Relaxed structures from a DFT study of interstitial N at the Si core of the 90° Shockley partial in SiC (F-43m)

They can include metastable forms and reference structures, such as a clean host or a free molecule. Learned potentials proposed many of the starting structures, and made any amorphous part.

The defect in the dipole's cell (C288NSi288, charge +3), relaxed in r2SCAN:
577
Lattice="15.0888 -15.1411 0.0158 16.9147 15.1411 -0.0209 0 0 12.3218" pbc="T T T"
Si 19.152 -9.746 0.008
C 8.443 -7.894 0.009
C 19.143 -7.877 0.008
Si 15.607 -7.254 0.008
Si 20.909 -7.254 0.015
C 15.641 -5.363 0.01
C 20.928 -5.385 0.015
Si 22.7 -4.781 0.029
Si 12.085 -4.724 0.004
Si 17.431 -4.736 0.01
C 22.751 -2.9 0.028
C 27.847 -2.912 0.005
C 12.177 -2.817 0.01
C 17.531 -2.847 0.008
Si 14.024 -2.2 0.012
Si 19.334 -2.223 -0.001
C 14.254 -0.311 0.026
Si 16.081 0.326 0.006
C 16.273 2.211 0.008
C 27.272 2.157 -0.001
C 11.093 2.371 0.01
Si 18.082 2.841 0
Si 12.849 2.922 0.013
C 18.153 4.731 0.003
C 23.549 4.675 0.025
C 12.875 4.778 0.015
Si 19.952 5.347 0.004
Si 25.352 5.318 -0.002
Si 9.352 5.414 0.006
Si 14.642 5.389 0.009
C 19.966 7.247 -0.002
C 9.343 7.255 0.008
C 14.64 7.262 0.009
Si 11.11 7.867 0.027
Si 16.405 7.89 0
Si 21.754 7.871 0
C 16.365 9.777 -0.008
C 21.728 9.778 -0.014
Si 12.829 10.362 0.006
Si 18.127 10.404 -0.015
Si 10.941 0.534 0.082
Si 23.545 2.749 0.063
C 11.083 9.723 0.051
Si 24.522 -2.32 0.171
C 25.056 -0.498 0.604
Si 8.843 0.537 1.087
C 26.591 -0.491 1.311
C 9.401 -2.779 1.448
C 13.06 -12.935 1.537
Si 14.816 -12.295 1.54
C 14.743 -10.407 1.543
C 20.041 -10.377 1.54
Si 11.131 -9.81 1.547
Si 16.506 -9.77 1.545
C 11.129 -7.89 1.544
C 16.493 -7.886 1.547
Si 7.542 -7.256 1.55
Si 12.927 -7.257 1.547
Si 18.262 -7.252 1.549
C 18.291 -5.373 1.549
C 7.545 -5.322 1.533
Si 9.362 -4.705 1.503
C 20.146 -2.872 1.546
C 3.814 -2.834 1.536
Si 5.585 -2.185 1.532
Si 11.307 -2.171 1.534
Si 16.691 -2.207 1.547
C 22.166 -0.384 1.491
C 5.269 -0.289 1.525
C 16.918 -0.32 1.536
Si 3.447 0.337 1.524
Si 18.755 0.309 1.505
Si 30.177 0.313 1.497
C 3.271 2.224 1.521
C 18.956 2.195 1.533
C 8.483 2.312 1.485
Si 26.27 2.722 1.547
Si 20.795 2.799 1.535
Si 4.989 2.903 1.523
Si 10.224 2.983 1.541
C 15.496 4.739 1.549
C 20.845 4.703 1.542
C 26.245 4.661 1.534
Si 6.704 5.401 1.536
Si 17.279 5.367 1.544
C 22.665 7.24 1.543
C 17.29 7.257 1.541
Si 19.07 7.881 1.537
C 13.716 9.756 1.549
C 19.037 9.778 1.528
Si 15.465 10.398 1.533
Si 20.811 10.407 1.524
C 15.375 12.283 1.516
Si 17.111 12.927 1.511
C 16.906 14.821 1.494
C 21.782 -7.889 1.555
Si 23.549 -7.283 1.562
C 23.542 -5.441 1.566
C 12.96 -5.35 1.551
Si 20.066 -4.754 1.553
Si 25.292 -4.83 1.63
Si 14.769 -4.732 1.551
C 14.866 -2.836 1.556
Si 21.922 -2.272 1.558
Si 26.965 -2.326 1.553
C 11.642 -0.282 1.614
Si 13.459 0.342 1.578
C 13.639 2.226 1.557
Si 15.43 2.855 1.55
C 10.228 4.814 1.551
Si 22.653 5.316 1.564
Si 12.003 5.402 1.555
C 11.993 7.255 1.563
Si 13.755 7.883 1.551
C 25.262 -2.99 1.717
C 24.384 2.104 1.655
Si 23.917 0.231 1.868
C 8.912 -0.325 2.772
Si 8.546 -2.192 3
C 29.285 -0.335 2.999
Si 21.336 0.266 3.021
Si 27.402 0.265 2.956
Si 7.607 2.903 3.041
Si 14.466 12.918 3.049
C 15.722 -12.928 3.078
Si 17.464 -12.283 3.081
C 12.053 -10.423 3.084
C 17.401 -10.404 3.084
Si 13.834 -9.783 3.083
Si 19.151 -9.759 3.085
C 8.441 -7.893 3.09
C 13.823 -7.886 3.085
C 19.136 -7.892 3.089
Si 15.607 -7.256 3.087
Si 20.897 -7.271 3.092
Si 10.234 -7.244 3.083
C 15.642 -5.366 3.089
C 20.904 -5.419 3.093
C 10.25 -5.308 3.073
Si 22.669 -4.841 3.098
Si 6.634 -4.68 3.072
Si 12.073 -4.709 3.09
Si 17.43 -4.738 3.089
C 22.674 -3.019 3.093
C 17.528 -2.851 3.087
C 27.85 -2.899 3.099
C 12.143 -2.798 3.102
C 6.63 -2.721 3.051
Si 2.863 -2.21 3.07
Si 14.011 -2.195 3.099
Si 19.322 -2.226 3.083
C 2.629 -0.313 3.06
C 14.253 -0.306 3.119
C 19.537 -0.339 3.062
Si 0.821 0.323 3.054
Si 16.09 0.327 3.091
Si 5.956 0.448 3.06
Si 10.809 0.431 3.132
C 16.279 2.211 3.087
C 21.656 2.152 3.097
C 27.248 2.162 3.059
C 5.855 2.299 3.061
C 11.014 2.286 3.091
Si 18.088 2.839 3.078
Si 29.034 2.818 3.053
Si 12.808 2.882 3.093
C 18.158 4.731 3.081
C 23.546 4.675 3.125
C 7.597 4.765 3.069
C 12.853 4.752 3.095
Si 19.957 5.349 3.081
Si 25.352 5.316 3.081
Si 9.351 5.414 3.089
Si 14.63 5.375 3.089
C 9.34 7.258 3.093
C 14.633 7.251 3.089
C 19.974 7.255 3.076
Si 11.112 7.86 3.109
Si 16.401 7.885 3.081
Si 21.766 7.885 3.078
C 11.091 9.706 3.133
C 16.361 9.771 3.073
C 21.753 9.809 3.063
Si 12.829 10.365 3.095
Si 18.123 10.401 3.066
C 18.028 12.293 3.053
Si 23.533 2.751 3.184
Si 24.355 -2.344 3.269
N 7.593 0.068 3.343
C 23.84 -0.513 3.733
C 22.3 -0.503 4.407
C 26.735 -0.379 4.542
C 13.044 -12.938 4.614
Si 14.808 -12.299 4.616
C 14.739 -10.409 4.623
C 20.043 -10.376 4.629
Si 11.149 -9.786 4.625
Si 16.503 -9.772 4.623
C 11.139 -7.874 4.622
C 16.49 -7.888 4.627
C 21.784 -7.885 4.63
Si 7.541 -7.25 4.629
Si 12.933 -7.25 4.624
Si 18.26 -7.256 4.628
Si 23.55 -7.272 4.647
C 18.287 -5.38 4.63
C 7.542 -5.312 4.619
C 12.964 -5.348 4.624
Si 20.061 -4.768 4.63
Si 9.35 -4.679 4.621
Si 14.771 -4.731 4.628
C 20.132 -2.896 4.627
C 3.818 -2.833 4.604
C 14.871 -2.839 4.631
C 9.373 -2.717 4.623
Si 21.904 -2.329 4.615
Si 26.959 -2.269 4.629
Si 5.587 -2.165 4.588
Si 16.692 -2.207 4.627
C 5.226 -0.273 4.603
C 16.916 -0.32 4.627
Si 3.435 0.338 4.604
Si 18.734 0.313 4.607
Si 30.15 0.31 4.558
C 3.27 2.227 4.606
C 13.633 2.232 4.636
C 18.944 2.201 4.621
C 8.505 2.374 4.632
Si 20.776 2.814 4.622
Si 26.341 2.803 4.632
Si 4.991 2.904 4.604
Si 15.43 2.854 4.627
Si 10.252 2.981 4.644
C 15.495 4.739 4.628
C 20.839 4.714 4.626
C 26.281 4.707 4.616
C 10.235 4.812 4.631
Si 22.647 5.33 4.646
Si 6.706 5.403 4.606
Si 12.006 5.403 4.639
Si 17.28 5.366 4.622
C 22.663 7.25 4.624
C 11.995 7.255 4.647
C 17.291 7.256 4.62
Si 13.757 7.881 4.631
Si 19.071 7.88 4.616
C 13.719 9.75 4.628
C 19.039 9.778 4.606
Si 15.464 10.399 4.612
Si 20.814 10.409 4.601
C 15.372 12.288 4.595
Si 17.108 12.928 4.588
C 16.891 14.822 4.564
C 23.545 -5.424 4.651
Si 25.302 -4.818 4.688
C 25.277 -2.97 4.741
Si 11.272 -2.157 4.655
C 11.512 -0.254 4.705
Si 13.423 0.358 4.658
Si 8.398 0.589 4.698
C 24.559 2.14 4.738
Si 24.988 0.259 4.951
Si 21.51 0.257 6.049
C 6.528 -2.805 6.143
Si 2.874 -2.212 6.147
Si 8.32 -2.164 6.13
C 2.627 -0.316 6.144
C 19.624 -0.341 6.106
C 29.365 -0.338 6.115
Si 0.804 0.323 6.136
Si 27.567 0.264 6.075
Si 6.028 0.377 6.129
C 21.689 2.154 6.138
C 5.898 2.261 6.138
Si 29.045 2.829 6.147
C 21.731 9.784 6.146
Si 18.127 10.404 6.145
C 18.034 12.297 6.132
Si 14.471 12.91 6.136
C 15.719 -12.927 6.157
Si 17.459 -12.278 6.153
C 12.057 -10.415 6.166
C 17.403 -10.399 6.164
Si 13.836 -9.778 6.165
Si 19.152 -9.746 6.162
C 8.442 -7.887 6.17
C 13.823 -7.882 6.166
C 19.144 -7.878 6.169
Si 15.607 -7.254 6.167
Si 20.91 -7.255 6.171
Si 10.237 -7.247 6.162
C 15.641 -5.363 6.169
C 20.929 -5.385 6.175
C 10.262 -5.32 6.152
Si 22.7 -4.781 6.189
Si 6.598 -4.714 6.155
Si 12.083 -4.716 6.164
Si 17.431 -4.736 6.169
C 22.751 -2.9 6.188
C 27.847 -2.911 6.166
C 12.171 -2.812 6.167
C 17.532 -2.847 6.167
Si 14.022 -2.198 6.17
Si 19.334 -2.223 6.158
C 7.817 -0.287 6.163
C 14.257 -0.31 6.176
Si 16.082 0.327 6.161
C 16.273 2.212 6.167
C 27.272 2.157 6.161
C 11.087 2.367 6.187
Si 18.083 2.842 6.16
Si 23.545 2.751 6.224
Si 12.846 2.918 6.182
Si 7.599 2.98 6.164
C 18.154 4.732 6.164
C 23.55 4.677 6.186
C 7.59 4.81 6.152
C 12.875 4.777 6.179
Si 19.953 5.349 6.165
Si 25.352 5.321 6.16
Si 9.357 5.421 6.168
Si 14.641 5.389 6.171
C 19.968 7.25 6.159
C 9.344 7.26 6.171
C 14.64 7.262 6.171
Si 11.111 7.87 6.188
Si 16.406 7.89 6.161
Si 21.756 7.875 6.161
C 11.083 9.726 6.213
C 16.365 9.777 6.153
Si 12.83 10.364 6.167
Si 24.522 -2.32 6.332
Si 10.898 0.532 6.328
C 25.056 -0.498 6.765
C 26.591 -0.491 7.472
Si 8.794 0.556 7.464
C 9.395 -2.717 7.641
C 13.059 -12.935 7.698
Si 14.815 -12.293 7.699
C 14.743 -10.406 7.704
C 20.044 -10.375 7.701
Si 11.131 -9.808 7.707
Si 16.506 -9.768 7.704
C 11.129 -7.886 7.703
C 16.494 -7.885 7.707
C 21.781 -7.882 7.715
Si 12.928 -7.256 7.706
Si 18.263 -7.252 7.709
Si 23.549 -7.278 7.722
Si 7.544 -7.248 7.711
C 18.292 -5.372 7.71
C 23.542 -5.438 7.727
C 7.548 -5.305 7.695
C 12.961 -5.349 7.708
Si 20.067 -4.754 7.713
Si 9.361 -4.673 7.677
Si 14.77 -4.731 7.71
C 20.145 -2.872 7.706
C 3.82 -2.827 7.697
C 14.868 -2.835 7.713
Si 21.922 -2.272 7.718
Si 26.965 -2.325 7.714
Si 5.595 -2.191 7.696
Si 11.322 -2.163 7.701
Si 16.693 -2.206 7.705
C 22.166 -0.383 7.652
C 5.299 -0.292 7.689
C 16.924 -0.319 7.691
Si 13.49 0.341 7.737
Si 18.758 0.31 7.663
Si 30.174 0.313 7.659
Si 3.418 0.35 7.676
C 3.274 2.23 7.681
C 13.649 2.226 7.719
C 18.959 2.197 7.693
C 8.469 2.356 7.675
Si 26.27 2.723 7.708
Si 20.797 2.8 7.695
Si 4.99 2.912 7.654
Si 15.436 2.856 7.712
Si 10.224 2.989 7.709
C 15.498 4.74 7.71
C 20.847 4.705 7.703
C 26.246 4.663 7.694
C 10.229 4.82 7.717
Si 22.655 5.319 7.724
Si 6.703 5.413 7.693
Si 12.004 5.404 7.717
Si 17.281 5.369 7.705
C 22.667 7.246 7.704
C 11.994 7.257 7.725
C 17.292 7.259 7.702
Si 13.755 7.884 7.712
Si 19.072 7.884 7.698
C 13.717 9.756 7.71
C 19.04 9.782 7.689
Si 15.465 10.398 7.694
Si 20.815 10.411 7.684
C 15.375 12.284 7.678
Si 17.11 12.928 7.67
C 16.9 14.822 7.659
Si 25.292 -4.828 7.791
C 11.706 -0.294 7.774
C 24.385 2.105 7.815
C 25.262 -2.989 7.878
Si 23.917 0.231 8.029
Si 27.4 0.265 9.117
C 15.725 -12.925 9.238
Si 17.463 -12.275 9.24
C 12.054 -10.423 9.243
C 17.401 -10.401 9.245
Si 13.834 -9.782 9.243
Si 19.15 -9.757 9.247
C 8.442 -7.891 9.249
C 13.824 -7.886 9.245
C 19.136 -7.892 9.25
Si 15.607 -7.256 9.247
Si 10.235 -7.243 9.241
C 15.642 -5.365 9.249
C 10.254 -5.306 9.232
Si 6.645 -4.674 9.239
Si 12.079 -4.712 9.249
Si 17.43 -4.737 9.25
C 17.528 -2.849 9.248
C 6.634 -2.697 9.226
Si 2.865 -2.213 9.23
Si 19.323 -2.226 9.244
Si 8.544 -2.135 9.211
C 2.634 -0.311 9.22
C 19.536 -0.338 9.223
C 29.282 -0.335 9.16
C 8.933 -0.245 9.179
Si 0.812 0.326 9.215
Si 21.336 0.267 9.182
Si 5.798 0.505 9.219
C 16.286 2.212 9.247
C 27.247 2.163 9.219
C 5.865 2.306 9.222
C 11.017 2.263 9.247
Si 18.093 2.84 9.239
Si 29.034 2.818 9.213
Si 7.612 2.949 9.208
C 18.161 4.733 9.242
C 7.587 4.79 9.236
Si 25.353 5.317 9.242
Si 14.631 5.373 9.25
Si 19.959 5.352 9.243
C 14.633 7.25 9.25
C 19.977 7.259 9.237
Si 16.401 7.885 9.242
Si 21.77 7.889 9.24
C 16.362 9.772 9.234
C 21.759 9.818 9.226
Si 18.124 10.401 9.227
C 18.03 12.295 9.213
Si 14.465 12.918 9.209
Si 20.896 -7.268 9.254
C 20.903 -5.417 9.254
Si 22.669 -4.839 9.26
C 22.673 -3.017 9.254
C 27.849 -2.899 9.26
C 12.157 -2.806 9.262
Si 14.024 -2.195 9.258
C 14.287 -0.308 9.276
Si 16.106 0.326 9.251
Si 10.884 0.394 9.277
C 21.657 2.153 9.258
Si 23.534 2.752 9.345
Si 12.813 2.876 9.252
C 12.852 4.747 9.256
C 23.547 4.676 9.286
Si 9.35 5.421 9.251
C 9.339 7.262 9.255
Si 11.112 7.861 9.27
C 11.091 9.707 9.294
Si 12.829 10.365 9.256
Si 24.354 -2.344 9.43
C 23.839 -0.513 9.894
C 22.299 -0.503 10.568
C 26.734 -0.379 10.703
Si 30.148 0.31 10.719
Si 8.448 0.539 10.731
Si 17.108 12.929 10.75
C 16.89 14.823 10.724
C 13.044 -12.938 10.774
Si 14.808 -12.297 10.778
C 14.738 -10.409 10.784
C 20.044 -10.374 10.791
Si 11.15 -9.788 10.784
Si 16.503 -9.771 10.786
C 11.141 -7.879 10.779
C 16.49 -7.888 10.789
C 21.782 -7.879 10.795
Si 7.543 -7.253 10.79
Si 12.934 -7.253 10.785
Si 18.259 -7.255 10.79
Si 23.549 -7.27 10.81
C 12.967 -5.351 10.786
C 18.286 -5.379 10.791
C 23.544 -5.423 10.813
C 7.547 -5.314 10.782
Si 20.06 -4.767 10.793
Si 25.301 -4.818 10.849
Si 9.361 -4.688 10.783
Si 14.773 -4.732 10.79
C 20.131 -2.895 10.788
C 3.818 -2.829 10.767
C 14.875 -2.839 10.794
C 9.389 -2.737 10.787
Si 21.904 -2.328 10.777
Si 26.959 -2.269 10.79
Si 5.592 -2.193 10.755
Si 11.294 -2.168 10.813
Si 16.694 -2.206 10.79
C 5.287 -0.289 10.752
C 11.586 -0.27 10.842
C 16.92 -0.32 10.793
Si 18.736 0.313 10.771
Si 3.419 0.354 10.76
Si 13.458 0.35 10.81
C 3.274 2.232 10.765
C 13.641 2.229 10.794
C 18.946 2.202 10.783
C 8.461 2.335 10.774
Si 20.776 2.814 10.784
Si 26.341 2.802 10.793
Si 4.991 2.912 10.794
Si 15.436 2.855 10.786
Si 10.236 2.958 10.788
C 15.497 4.739 10.788
C 20.839 4.715 10.787
C 26.282 4.706 10.776
C 10.223 4.796 10.787
Si 22.648 5.329 10.807
Si 6.704 5.412 10.777
Si 12.001 5.395 10.799
Si 17.282 5.366 10.783
C 11.991 7.249 10.806
C 22.664 7.25 10.785
C 17.292 7.257 10.781
Si 13.755 7.878 10.792
Si 19.072 7.881 10.777
C 13.718 9.748 10.789
C 19.039 9.78 10.767
Si 15.464 10.399 10.773
Si 20.815 10.407 10.764
C 15.372 12.288 10.755
C 25.277 -2.97 10.902
C 24.559 2.139 10.899
Si 24.987 0.258 11.113
C 7.778 -0.319 12.191
Si 21.509 0.257 12.212
Si 27.567 0.263 12.236
C 15.72 -12.927 12.316
Si 17.46 -12.279 12.326
C 12.057 -10.416 12.327
C 17.403 -10.399 12.325
Si 13.836 -9.779 12.327
C 13.823 -7.882 12.328
Si 10.241 -7.259 12.319
C 10.27 -5.344 12.307
Si 6.596 -4.728 12.32
C 6.522 -2.824 12.304
Si 2.874 -2.214 12.312
Si 8.317 -2.195 12.274
C 2.641 -0.316 12.299
C 19.624 -0.342 12.27
C 29.365 -0.338 12.276
Si 0.808 0.325 12.293
Si 6.037 0.373 12.318
C 21.688 2.153 12.3
C 5.891 2.254 12.308
Si 29.045 2.828 12.308
Si 7.592 2.966 12.315
C 7.588 4.8 12.313
C 18.034 12.298 12.292
Si 14.471 12.909 12.297
